DFT results

[GGA-PBEsol] C1 N1 Ta1 Ti1 in P4/mmm, #123: lowest optical phonon at the zone centre (negative if imaginary) = 214.8 cm⁻¹
[PET-OMat-S (machine-learned potential)] Al5 Co2 Cu1 Mn1 Pt1 in Pm, #6: lowest optical phonon at the zone centre (negative if imaginary) = 87.87 cm⁻¹
[PET-MAD-S 1.6+D3(BJ) (machine-learned potential)] F12 K1 Li1 Sb2 in R-3m, #166: lowest optical phonon at the zone centre (negative if imaginary) = -63.68 cm⁻¹
[PET-MAD-S 1.6 (machine-learned potential)] SnZnTe2, sheet, -1.5% biaxial strain in its plane: lowest optical phonon at the zone centre (negative if imaginary) = 27.19 cm⁻¹